r2SCAN run on Ca4Al2Si2O11 (C2), neutral Al vacancy, Al-rich finished: unrelaxed formation energy = 14.32 eV, change of net moment = 1 μB
r2SCAN with HSE06 band edges run on Ba(BF4)2 (C2/m), K on Ba's site, in the growth that favours it most (remark: further charges may be stable) finished: formation energy with Fermi level at valence band top (charge 0) = 0.42 eV, formation energy with Fermi level at valence band top (charge -1) = 3.27 eV
PBE0 run on HZO (Pc, #7), Ga_{Hf}-La_{Hf} complex, an ordered alloy finished: binding energy (positive if they attract) (Ga_Hf(-1) + La_Hf(-1) → Ga_Hf–La_Hf(-2)) = 0.12 eV
r2SCAN run on CaAu (Cmcm), (001) surface, ending in CaAu over CaAu finished: tensile surface stress averaged over directions = 0.6 N/m
r2SCAN run on NbAs2 (C2/m) finished: formation energy = -0.6 eV per atom
r2SCAN+rVV10 run on La5AuSe4(011) slab (Immm, #71), terminated by a half-occupied layer of Au over La finished: work function = 2.8 eV
r2SCAN run on Y3Ga5(110) slab (Pnma, #62), terminated by Ga over a half-occupied layer of Ga, Ga and YGa finished: work function = 4.2 eV
r2SCAN+U run on double perovskite Ba2MnMoO6(111) slab, terminated by a half-occupied layer of Mn over BaO3 finished: moment within spheres of topmost atoms (Mn) = 3.72 μB
HSE06 run on zinc-blende gallium arsenide, Te_{As}-V_{Ga} complex finished: net spin moment (charge 0) = 2 μB, net spin moment (charge -1) = 1 μB, net spin moment (charge -2) = 0 μB
r2SCAN+rVV10 with HSE06 band edges run on Ga4SbAs3 (P-43m, #215), V_{Ga} defect (remark: further charges may be stable) finished: unpaired electrons (charge +1) = 0.00, unpaired electrons (charge -1) = 0.00, unpaired electrons (charge -2) = 1, unpaired electrons (charge -3) = 0.00
HSE06 run on 4H-silicon carbide, C_{i}-N_{i} complex finished: transition level above valence band (+1/-1) = 2.65 eV, transition level below conduction band (+1/-1) = 0.49 eV
r2SCAN+rVV10 on a learned potential's paths run on tin(II) bromide (Pnma, #62), bromine vacancy migration, ion charge: -1, path: the easiest that leads in all three directions finished: migration barrier in all three directions = 0.41 eV
r2SCAN run on CuV6O15 (P-1, #2) finished: volume = 12 Å³ per atom
HSE06 run on thortveitite-type magnesium pyrophosphate, V_{O} defect, site 2c at 0 0 0.5 (remark: further charges may be stable) finished: transition level above valence band (+2/0) = 2.87 eV, transition level below conduction band (+2/0) = 4.63 eV
HSE06 run on C14H16FeN2O6 (P2_1/c, #14) finished: computed layer band gap = 2.76 eV
r2SCAN+rVV10 with HSE06 band edges run on alpha-tin monosulfide (Pnma, #62), Li_{Sn} defect, in the growth that favours it most finished: formation energy with Fermi level in mid gap = 0.41 eV
r2SCAN+rVV10 with HSE06 band edges run on AgZn2AlTe4 (I-42m, #121), V_{Zn} defect, in the growth that favours it most finished: formation energy with Fermi level in mid gap = 0.23 eV
r2SCAN+rVV10 run on Cd0.938Pb0.062S (P6_3mc, #186), disordered solid solution finished: formation energy = -0.8 eV per atom
r2SCAN run on LaAuGa(011) slab (Imm2, #44), terminated by Au over La and, on the other side, terminated by LaGa over Au finished: mean surface energy = 0.90 J/m², mean tensile surface stress averaged over directions = 1.0 N/m
r2SCAN run on SnGe3 (P-4m2, #115), dilute B_{Ge} defect finished: heat of solution at saturation = 1.12 eV, change of volume = -25.1 Å³ per solute atom
r2SCAN run on CaPd2F11 (I4/mcm), (100) surface, ending in F over 2 F and Pd (remark: The work function lies outside the usual range, so it may be wrong) finished: surface energy = 0.2 J/m²
r2SCAN with HSE06 band edges run on Sr7Zr(BO3)6 (R-3, #148), Al_{Zr} defect (remark: further charges may be stable) finished: unpaired electrons (charge 0) = 1, unpaired electrons (charge -1) = 0.00
HSE06 run on ZrNbO4(100) slab (C2/m, #12), terminated by O over Nb, O and O, from the bulk band edges finished: ionization energy = 4.9 eV
r2SCAN run on Pu3Co(021) slab (Cmcm, #63), terminated by Pu over PuCo finished: surface energy = 1.2 J/m²
r2SCAN+U run on rutile-type nickel fluoride(110) slab, terminated by F over Ni2F2, from the bulk band edges finished: electron affinity = 4.0 eV
r2SCAN with HSE06 band edges run on InN (F-43m), S on N's site (remark: further charges may be stable; Its formation energy is below zero at every Fermi level, so either the crystal takes up this defect in bulk, or a competing phase that would limit it isn't listed) finished: transition level above valence band (+1/0) = 0.46 eV, transition level below conduction band (+1/0) = 0.01 eV
r2SCAN with HSE06 band edges run on hexagonal zinc sulfide, Cl_{S} defect, in the growth that favours it most finished: formation energy with Fermi level at valence band top (charge +1) = -1.38 eV, formation energy with Fermi level at valence band top (charge -1) = 5.10 eV
r2SCAN with HSE06 band edges run on perovskite calcium zirconium sulfide, Al_{Zr} defect, in the growth that favours it most finished: formation energy with Fermi level at valence band top (charge +3) = -0.45 eV, formation energy with Fermi level at valence band top (charge +2) = 0.70 eV, formation energy with Fermi level at valence band top (charge +1) = 1.21 eV, formation energy with Fermi level at valence band top (charge -1) = 1.98 eV
r2SCAN run on AlP0.754As0.246 (F-43m, #216), disordered solid solution finished: mixing energy = 3.7 meV/atom, interaction parameter = 0.040 eV per shared site, density = 2.71 g/cm³, volume above Vegard's law = -0.1 %
HSE06 run on triclinic CaGe2O5(010) slab, terminated by O over CaGeO, from the bulk band edges finished: ionization energy = 7.8 eV
r2SCAN run on Ag2MgInF7 weberite, V_{F}^{×} defect, site 8h at 0 0.1 0.27, F-rich finished: formation energy = 4.3 eV
r2SCAN run on CaCu3O4(100) slab (Pm-3n, #223), terminated by a half-occupied layer of CaCu2 over CuO4 finished: outer atoms move out from slab middle (Ca) = -0.13 Å, outer atoms move out from slab middle (Cu) = -0.92 Å